Calculated properties

r²SCAN gives SrHfGeO5 (space group C2/c) a volumetric mass density of 6.21 g cm⁻³, an E_compound − E_competing phases of -15 meV atom⁻¹ and a cohesive energy (E_coh) of 6.29 eV/atom. r²SCAN predicts that V3Ni7 (space group C2/m) has a formation energy of -0.17 eV/atom. r²SCAN predicts that orthorhombic TiNi₂Cu (space group Pmmn, #59) has a bulk elastic modulus of 194 GPa. r²SCAN's bands fitted to HSE06's (with spin-orbit coupling) predicts that rhombohedral Bi₄Te₃Se₃ (space group R3m, #160) (temperature: 600, bands: hse06, carriers: holes, doping: 19) has a HSE06+SOC band gap of the bands used of 0.17 eV. r²SCAN+rVV10 predicts that tetragonal Y₂SnTe (space group P4/mmm, #123) has an average volume per atom of 29.5 Å3/atom. r²SCAN predicts that cubic CsLiCrO₄ (space group F4̄3m, #216) has an average volume per atom of 19.1 Å3/atom. r²SCAN gives rhombohedral Ag₄CuBr₅ (space group R3m, #160) a computed band gap of 0.71 eV. r²SCAN gives orthorhombic ScNiIn (space group Pmma, #51) a formation energy of -0.53 eV/atom.